DFT results

- ZnSiN2 (I-42d), at 3 GPa: hybrid DFT (HSE06) calculated minimum vertical band gap 4.781 eV
- AgCu2PS4 (Pmn21), under uniaxial strain of +2.4% in the [010] direction, other dimensions fixed: GW (G₀W₀@HSE06) calculated minimum vertical band gap 2.460 eV